{"compound": "gas-phase ligand exchange via proton transfer InF3 + CH3C(O)OH → In(CH3C(O)O)F2 + HF", "method": "ωB97M-V//ωB97X-D3(BJ)", "enthalpy change from reactants to products at 298 K [kJ/mol]": -70.1, "Gibbs free energy of reaction at 100 °C and 1 bar [kJ/mol]": -60.1, "Gibbs free energy of reaction at 200 °C and 1 bar [kJ/mol]": -57.3, "Gibbs free energy of reaction at 300 °C and 1 bar [kJ/mol]": -54.5, "Gibbs free energy of reaction at 400 °C and 1 bar [kJ/mol]": -51.8}
{"compound": "CrO2Cl2 + SiH2Cl2 → CrO2(SiHCl2)Cl + HCl (silylation, gas phase)", "method": "ωB97X-D3(BJ)", "remark": "a species has a lower, rearranged form", "Cr-Si distance (new bond, first product) [Å]": 2.37, "Mayer bond order of the new Cr-Si bond in the first product": 0.79, "Hirshfeld charge of Cr in the first product [e]": 0.58}
{"compound": "[Pb(CH2N5)2(H2O)3] (solvent: water)", "system": "roughly square pyramidal, singlet, ligand bound by 2 ring N; ligand, in any protonation state: 5-aminotetrazolate", "method": "ωB97M-V/SMD//B3LYP-D4 with 12 explicit outer waters", "total intrinsic atomic orbital (IAO) charge on the outer waters [e]": -0.15}
{"compound": "rock salt Al0.67Sc0.33N with P on 2.08% of the anion sites", "system": "stress-free, one quasi-random Al32Sc16PN47 cell", "method": "r2SCAN", "remark": "not checked against measurements", "unit-cell parameter a [Å]": 4.245}
{"compound": "gaseous Mo(CO)5", "system": "name: pentacarbonylmolybdenum", "method": "G0W0@ωB97X-D3(BJ)//ωB97X-D3(BJ)", "remark": "not checked against measurements", "binding energy of occupied level 1 counted down from the HOMO, degenerate levels counted once [eV]": 8.2, "binding energy of occupied level 2 counted down from the HOMO, degenerate levels counted once [eV]": 13.9, "binding energy of occupied level 3 counted down from the HOMO, degenerate levels counted once [eV]": 14.5, "binding energy of occupied level 4 counted down from the HOMO, degenerate levels counted once [eV]": 15.1, "binding energy of occupied level 5 counted down from the HOMO, degenerate levels counted once [eV]": 15.7, "binding energy of occupied level 6 counted down from the HOMO, degenerate levels counted once [eV]": 16.1}
{"compound": "H-passivated Ge(111) (one H per top Ge atom) in which 4.8 H/nm² have been swapped for Cl", "system": "removal of one surface atom as GeCl4(g), 1.25 nm² slab cell", "method": "rev-vdW-DF2//r2SCAN+rVV10", "remark": "not checked against measurements; an upper bound", "energy cost of removal at the easiest site found, with any ligands abstracted from the surface [eV]": 4.38}
{"compound": "otherwise H-covered Si(110)", "system": "reaction SiHCl3(g) → SiCl3* + H* (dissociative adsorption) at two top atoms that face each other across a trough (bare Si and bare Si), 1.25 nm² cell", "method": "r2SCAN+rVV10", "remark": "not checked against measurements", "ΔE_ads before reaction (negative if bound) [eV]": -0.31, "ΔE_rxn from the separated reactants to the product [eV]": -2.30}
{"compound": "surface step IrCl(CO)3(ads) → IrCl(CO)2(ads) + CO(ads) on Al/Ir-terminated IrAl(110) with a preadsorbed CH3 coverage of 5.9 nm⁻²", "system": "slab cell with a surface area of 1.02 nm²", "method": "r2SCAN+rVV10//rev-vdW-DF2", "remark": "the same calculation in rev-vdW-DF2 missed its lab check on clean surfaces' barriers", "forward barrier Ea,fwd, referenced to the adsorbed reactant [eV]": 0.32, "transition-state energy relative to the gas-phase reactant [eV]": -2.90, "transition-state destabilisation relative to the clean surface, both energies referenced to the gas (positive = less stable) [eV]": 0.44}
{"compound": "zircon-type ZrSiO4", "system": "(P_Si–V_O) defect complex, charge state -3", "method": "r2SCAN", "remark": "such values missed their lab check", "initial-state O 1s ΔBE referenced to the defect-free host (1 atom, distance to defect center 3.4 Å, algebraic minimum over 2 nonequivalent sites at that distance) [eV]": -1.00, "initial-state O 1s core-level binding energy shift relative to the pristine crystal for an atom 3.4 Å from the defect center (higher value of 2 inequivalent site types at that distance) [eV]": -0.90, "O 1s binding energy shift relative to defect-free bulk in the initial-state approximation (single atom 3.5 Å from the defect centre) [eV]": -0.88, "O 1s binding energy shift relative to defect-free bulk in the initial-state approximation (single atom 3.8 Å from the defect centre) [eV]": -0.76, "O 1s binding energy shift relative to defect-free bulk in the initial-state approximation (single atom 3.9 Å from the defect centre) [eV]": -0.83, "O 1s binding energy shift relative to defect-free bulk in the initial-state approximation (single atom 4.2 Å from the defect centre) [eV]": -1.05}
{"compound": "pristine molybdenum (110) substrate", "system": "surface Mo atom (bonded to 10 Mo, and to Cl and Ge of the adsorbate; 0.1 Å above the adsorbate-free surface's top heavy atom; one of 3 alike) beside reacted GeCl4 (split into Ge (on Mo) and 4 × Cl (on Mo)), areal coverage of 0.89 per square nanometer", "method": "RPBE ΔSCF on r2SCAN+rVV10 geometries", "remark": "its lab check passed, but had no case like this; other products may be lower", "Mo 3d5/2 binding energy (referenced to the Fermi level, calibrated to one measured line) [eV]": 227.83, "molybdenum 3d5/2 core-electron binding energy shift (ΔCEBE) from the same level in the substrate [eV]": -0.07}
{"compound": "amorphous InGaZnO_x (In/Ga/Zn molar ratio 5/1/3)", "system": "In atom (bonded to 6 O; 3.77 Å from the defect) at an O vacancy (charge +2; the missing O was bonded to 2 In and 1 Ga; nearest metals In at 1.4 Å, In at 2.5 Å, Zn at 2.9 Å, Ga at 3.0 Å and Zn at 3.3 Å)", "method": "r2SCAN", "remark": "not checked against measurements; a learned potential made the glass; includes a lasting rearrangement of the glass; without the cell's charged background, about 0.2 eV higher per unit of positive charge; with the core hole its sign may differ", "initial-state In 1s binding energy relative to the average for indium in the defect-free film [eV]": 0.03, "initial-state ΔBE(In 1s) vs. the same atom without the defect [eV]": 0.27}
{"compound": "monoclinic HfO2", "space_group": "P21/c", "system": "Mg on Hf's site next to Mg on Hf's site, charge -2, atom: O with 1 O at 1.49 Å, 1 Mg at 2.04 Å and 1 Hf at 2.20 Å, 2.0 Å from the defect", "method": "HSE06 ΔSCF on r2SCAN geometries", "remark": "such values missed their lab check", "ΔEB(O 1s) relative to the same site in the perfect lattice [eV]": 1.90, "ΔEB(O 1s) relative to the perfect-crystal O site average [eV]": 1.64}